DFT results

1. zinc-blende GeSi, cobalt substituting for germanium (Co$_{Ge}$): DFT-HSE06 (remark: this method missed its lab check) most positive stable charge state 0.00 e
2. rutile magnesium fluoride, hafnium substituting for magnesium (Hf$_{Mg}$): r²SCAN with HSE06 band edges most positive stable charge state 2 e, lowest charge state that is stable -1 e
3. monoclinic zirconia (space group P2$_{1}$/c), chromium substituting for zirconium (Cr$_{Zr}$): r²SCAN with HSE06 band edges (remark: this method missed its lab check) most positive stable charge state 2 e, lowest charge state that is stable -2 e
4. rutile tin dioxide (space group P4$_{2}$/mnm), sulfur substituting for oxygen (S$_{O}$): r²SCAN with HSE06 band edges (remark: a further charge may be stable) most positive stable charge state 6 e, lowest charge state that is stable 0.00 e
5. cubic indium aluminum arsenide (In$_{3}$AlAs$_{4}$) (space group P$\bar{4}$3m), nickel substituting for aluminum (Ni$_{Al}$), an ordered alloy: r²SCAN+rVV10 with HSE06 band edges (remark: this method missed its lab check) most positive stable charge state 0.00 e, lowest charge state that is stable -1 e
6. 4H-SiC (space group P63mc), Pd on Si's site, on the 2b site with 4 C neighbours at a mean 1.89 Å: DD-RSH-CAM most positive stable charge state 2 e, lowest charge state that is stable -2 e
7. 2H-WS2 (space group P63/mmc), Sb on W's site: DD-RSH-CAM (remark: this method missed its lab check) most positive stable charge state 0.00 e
8. ferroelectric lithium tantalate (space group R3c), tungsten substituting for lithium (W$_{Li}$): r²SCAN with HSE06 band edges (remark: a further charge may be stable) most positive stable charge state 5 e, lowest charge state that is stable -1 e
9. HfZrO4 (space group Cmmm), Zn on Zr's site: DFT-HSE06 most positive stable charge state 3 e, lowest charge state that is stable -2 e
10. cubic BAs (space group F-43m), interstitial N: DFT-HSE06 (remark: a lower state may be missing; this method missed its lab check) most positive stable charge state 1 e, lowest charge state that is stable -1 e
11. monoclinic boron carbide (space group Cm), tantalum interstitial (Ta$_{i}$): DFT-HSE06 (remark: a lower state may be missing; a further charge may be stable; this method missed its lab check) most positive stable charge state 3 e, lowest charge state that is stable -3 e
12. normal spinel magnesium aluminate, chromium substituting for aluminum (Cr$_{Al}$): r²SCAN with HSE06 band edges (remark: a further charge may be stable; the carriers may be the host's own; a charge may not be stable; this method missed its lab check) most positive stable charge state 2 e
13. monoclinic gallium aluminum nitride (GaAl$_{7}$N$_{8}$) (space group Cm), arsenic substituting for aluminum (As$_{Al}$), an ordered alloy, on the 2a site with 4 N neighbours at a mean 1.90 Å: r²SCAN with HSE06 band edges most positive stable charge state 2 e, lowest charge state that is stable -2 e
14. diamond-cubic Ge (space group Fd-3m), H on Ge's site: DD-RSH-CAM (remark: this method missed its lab check) most positive stable charge state 0.00 e
15. c-indium oxide, nitrogen interstitial (N$_{i}$): DD-RSH-CAM (remark: a lower state may be missing; a further charge may be stable; this method missed its lab check) most positive stable charge state 3 e, lowest charge state that is stable 0.00 e
16. ferroelectric orthorhombic hafnium oxide, boron interstitial (B$_{i}$): DD-RSH-CAM (remark: a lower state may be missing; this method missed its lab check) most positive stable charge state 3 e, lowest charge state that is stable -1 e
17. hafnon (hafnium silicate), fluorine interstitial (F$_{i}$): DFT-HSE06 (remark: a lower state may be missing; this method missed its lab check) most positive stable charge state 2 e, lowest charge state that is stable -1 e
18. monoclinic As2Se3 (space group P21/c), interstitial Si: DD-RSH-CAM (remark: a further charge may be stable; a lower state may be missing; this method missed its lab check) most positive stable charge state 2 e, lowest charge state that is stable 0.00 e
19. α-alumina, chromium interstitial (Cr$_{i}$): DD-RSH-CAM (remark: a lower state may be missing; the guest may have taken a host atom's site; a further charge may be stable; the carriers may be the host's own; a charge may not be stable; this method missed its lab check) most positive stable charge state 4 e
20. monoclinic scandium aluminum nitride (ScAl$_{7}$N$_{8}$) (space group Cm), barium substituting for scandium (Ba$_{Sc}$), an ordered alloy: DFT-HSE06 (remark: a charge may not be stable; a further charge may be stable; not checked against measurements) most positive stable charge state 2 e
21. cubic strontium titanate (space group Pm$\bar{3}$m), iron substituting for titanium (Fe$_{Ti}$): DFT-HSE06 (remark: the carriers may be the host's own; a charge may not be stable; a further charge may be stable; this method missed its lab check) most positive stable charge state 2 e
22. wurtzite AlN (space group P63mc), interstitial Co: r²SCAN with HSE06 band edges (remark: a lower state may be missing; a further charge may be stable) most positive stable charge state 3 e, lowest charge state that is stable -1 e
23. Ta3N5 (space group Cmcm), W on Ta's site, on the 8f site with 6 N neighbours at a mean 2.09 Å: r²SCAN with HSE06 band edges most positive stable charge state 1 e, lowest charge state that is stable 0.00 e
24. wurtzite CdS (space group P63mc), Ta on Cd's site: DFT-HSE06 (remark: a further charge may be stable) most positive stable charge state 3 e, lowest charge state that is stable 0.00 e